{"compound": "amorphous InGaZnO4 cooled from the melt at 270 K/ps", "system": "In atom (bonded to 5 O; 3.87 Å from the defect) at an O vacancy holding two H (charge 0; as two H on metals; the missing O was bonded to 2 In, 1 Ga and 1 Zn; nearest metals Ga at 1.8 Å, In at 2.2 Å, In at 2.3 Å, Zn at 2.3 Å and In at 3.6 Å)", "method": "LAK on r²SCAN geometries", "remark": "such values missed their lab check, which had only other elements; a learned potential made the glass", "quadrupole coupling constant C_Q of ¹¹⁵In [MHz]": -239}